Computed values

When interstitial Li in stibnite Sb2S3 (space group Pnma) is calculated with r2SCAN+rVV10, the Bader charge of the Li atom (defect charge +1) is 0.88 e.